HSE06 predicts that Ag2InGaSe4 (I-4, No. 82) has an enthalpy of formation of -0.57 eV per atom.
HSE06+D3 gives CdSb4Te7 (P-3m1, No. 164) a total magnetic moment per atom of 0.00 μB/atom.
phonons alone in PBEsol, with the spins held in order, at 300 K gives Sc3MnNi8 (R3m) an electron MFP for e-ph scattering ℓ_e-ph(300 K) of 5.8 nm and a phonon-limited electrical resistivity at room temperature of 31.39 μΩ cm.
r2SCAN gives orthorhombic barium indate a calculated Kane energy parameter of the lowest vertical band-to-band transition of 0.00 eV.